{"compound": "wurtzite GaN", "space_group": "P63mc", "system": "B on Ga's site next to interstitial F, charge 0, spin 1/2, about Cs symmetry, nucleus: Ga with 4 N at 1.90 to 1.94 Å, 1.9 Å from the atom with the most spin, mean of 2 alike", "method": "DFT-HSE06", "remark": "the isotropic part lacks core polarization", "A_iso(⁶⁹Ga) [MHz]": -60.2, "⁶⁹Ga anisotropic hyperfine parameter b (A∥ = a + 2b) [MHz]": 1.01}
{"compound": "4H-SiC", "system": "(S_C + F_i) complex, 4H host, defect of charge -1 at the C site having 4 Si atoms between 1.88 and 1.90 Å away", "method": "DFT-r2SCAN", "remark": "such values missed their lab check", "initial-state ΔEB(C 1s) w.r.t. perfect crystal (avg. of 2 atoms at r = 2.6 Å from defect center, lower-valued of 2 site types at this r) [eV]": -0.46, "mean C 1s BE shift vs. defect-free bulk in the initial-state approximation (2 atoms 2.6 Å from the defect centre, higher-valued of 2 groups at this distance) [eV]": -0.18, "C 1s binding energy shift relative to defect-free bulk in the initial-state approximation (single atom 3.5 Å from the defect centre) [eV]": -0.53, "C 1s binding energy shift relative to defect-free bulk in the initial-state approximation (single atom 3.8 Å from the defect centre) [eV]": -0.37, "C 1s binding energy shift relative to defect-free bulk in the initial-state approximation (single atom 4.0 Å from the defect centre) [eV]": -0.47, "C 1s binding energy shift relative to defect-free bulk in the initial-state approximation (single atom 5.6 Å from the defect centre) [eV]": -0.45}
{"compound": "orthorhombic NiSi", "space_group": "Pnma, no. 62", "system": "nickel-site vanadium, chemical-potential range limited by precipitation of the pure elements or by vacancies forming spontaneously, without other compounds as competing phases", "method": "DFT-r2SCAN", "remark": "not checked against measurements", "defect formation energy of dissolved V, Ni-rich chemical potentials, bulk V reference [eV]": 1.19, "defect formation energy of dissolved V, Si-rich chemical potentials, bulk V reference [eV]": 0.24}
{"compound": "Si-I", "system": "(Te_Si + V_Si) complex, charge 0, spin 1, about C3v symmetry, nucleus: Te with 3 Si at 2.60 Å, part of the defect, 3.53 Å from the atom with the most spin", "method": "PBEsol on HSE06 geometries", "remark": "the ground state is unsure; the isotropic part lacks core polarization; in a test radical the isotropic part was over 25% off the all-electron value", "A_iso(¹²⁵Te) [MHz]": 89.4, "anisotropic ¹²⁵Te hyperfine constant b (A∥ = a + 2b) [MHz]": -2.64}
{"compound": "α-Al2O3", "space_group": "R-3c, no. 167", "system": "point defect Rh_i, charge 0, spin 1/2, about C1 symmetry, nucleus: O with 4 Al at 1.89 to 2.01 Å and 1 Rh at 2.41 Å, 2.41 Å from the atom with the most spin", "method": "PBEsol on HSE06 geometries", "isotropic hyperfine parameter a for ¹⁷O [MHz]": -43.4, "anisotropic part b of the ¹⁷O hyperfine interaction (A∥ = a_iso + 2b) [MHz]": -8.15, "∫(ρ↑ − ρ↓) dV over the atom's Voronoi cell [electrons]": 0.054}
{"compound": "cubic Ir", "space_group": "Fm-3m, no. 225", "system": "random distribution of Re on the Ir sublattice, 2.9 defects per 100 lattice sites", "method": "r²SCAN on PBEsol geometries", "g(EF), electronic density of states per atom at the Fermi level [states/(eV atom)]": 0.82}
{"compound": "hexagonal AlN", "space_group": "P6_3mc, no. 186", "system": "knocked-on aluminum atom, wurtzite lattice, 4 N nearest neighbours, simulation cell of 192 atoms at 0 K, initial velocity at roughly 3° to [0001] and 3° to the direction towards a bonded neighbour, along a line passing 0.1 Å from the N atom 1.9 Å in front, a single 106 eV recoil event", "method": "r²SCAN molecular dynamics", "distance between the recoiling atom and its original site 405.05 fs into the recoil [Å]": 3.45, "distance between the recoiling atom and its original site 608.88 fs into the recoil [Å]": 2.92}
{"compound": "HfZrO4", "space_group": "Pc, no. 7", "system": "point defect O_i, net magnetization 0 μB (q = 0), 1 μB (q = -1)", "method": "DFT-HSE06", "remark": "a lower electronic state was found; one charge is never the lowest (negative U); from an extrapolated curve; such values missed their lab check", "E_rel (q = -1, from the q = 0 geometry) [eV]": 3.95, "HR factor, q = -1, starting at the q = 0 geometry": 90}